Computed values

[rev-vdW-DF2] CH2CH2OH adsorbed on Ru(0001) with a precoverage of 9.8 CO nm⁻², in-plane cell area 1.02 nm² (remark: this method missed its lab check on clean surfaces): reaction energy to form it from the gases CH4, H2O and H2 = 1.12 eV, adsorption energy difference from the bare surface (positive if weaker) = -0.07 eV
[rev-vdW-DF2//r2SCAN+rVV10] H-terminated Ge(110) (one H per surface Ge atom), etch step F2(g) → F (on a further Ge) + F (on a further H), with the surface's Ge-Ge and Ge-H parted, which frees HF, with the surface's Ge-Ge formed (the first reaction of F2 near the Ge-Ge back bond of (*Ge)(*GeH)GeF2; once the site has reacted with 1 HF), simulation cell of 1.36 nm² (remark: r2SCAN+rVV10 missed its lab check on barriers; another bond may react more easily; the saddle may be that of another motion): E_act (adsorbed reactants → TS) = -0.01 eV, transition state energy ETS referenced to the free reactants = -0.13 eV, activation energy of the reverse reaction = 5.42 eV, Ea,overall (largest value of later-state energy minus earlier-state energy) = 0.00 eV
[G0W0@ωB97X-D3(BJ)//ωB97X-D3(BJ)] gaseous Co(acac)(C2H4), name: (acetylacetonato)(ethylene)cobalt (remark: not checked against measurements): EB of occupied level 31 (numbered from the HOMO, degenerate levels grouped) = 15.0 eV, EB of occupied level 32 (numbered from the HOMO, degenerate levels grouped) = 16.0 eV, EB of occupied level 33 (numbered from the HOMO, degenerate levels grouped) = 16.0 eV, EB of occupied level 34 (numbered from the HOMO, degenerate levels grouped) = 16.2 eV, EB of occupied level 35 (numbered from the HOMO, degenerate levels grouped) = 17.4 eV, EB of occupied level 36 (numbered from the HOMO, degenerate levels grouped) = 19.1 eV
[RPBE on r2SCAN geometries] Nb-site Ga in amorphous NbN, average over sites (remark: not checked against measurements; a learned potential made the glass): substitution energy relative to bulk Ga and bulk Nb = 2.17 eV
[RPBE on rescaled r2SCAN geometries] ZrN [Fm-3m], phosphorus interstitial, minimum-energy P_N kick-out configuration, P adjacent to 1 N, N host atoms displaced from lattice sites, P delivered from PH3 with release of H2 (remark: not checked against measurements): solution energy without ZPE correction = 5.66 eV, zero-point-corrected dissolution energy (zero-point term from r²SCAN) = 5.51 eV
[hybrid DFT (HSE06)] zircon (ZrSiO4), substitutional lanthanum impurity at the zirconium site paired with a substitutional yttrium impurity at the zirconium site, charge 0, spin 1, about C1 symmetry, nucleus: Zr with 8 O at 2.05 to 2.30 Å, 2.12 Å from the atom with the most spin (remark: the defect's images may have set the spin's place; the isotropic part is numerically unsure by about 3 MHz; the isotropic part lacks core polarization): ⁹¹Zr principal hyperfine coupling constant of smallest magnitude = 5.03 MHz, A(⁹¹Zr) principal value (middle in magnitude) = 5.28 MHz, ⁹¹Zr principal hyperfine coupling constant of largest magnitude = 5.88 MHz
[DFT (r2SCAN)] monoclinic P21/c HfO2 co-doped with Mg (6.25%) and W (6.25%) on the cation sublattice, zero pressure, one Hf28Mg2W2O64 SQS (remark: not checked against measurements): min(apc, bpc, cpc) = 5.099 Å, intermediate pseudocubic lattice constant = 5.157 Å, longest edge of the pseudocubic cell = 5.283 Å
[DFT (r2SCAN)] B substituting for Si at the coincidence interface of tetragonal MoSi2(110) with O-terminated α-quartz SiO2(0001), most stable site, one solute atom per 1.59 nm², matched at 9:7 surface cells, rotated by 19°, SiO2 strained by 4.4% and 4% (remark: an idealized interface, with no sites tried inside the SiO2; the partner has distorted): distance from the B solute to the nearest O atom = 1.37 Å, Bader charge on the B solute atom = -0.15 e, Voronoi atomic volume of segregated B = 12.8 Å3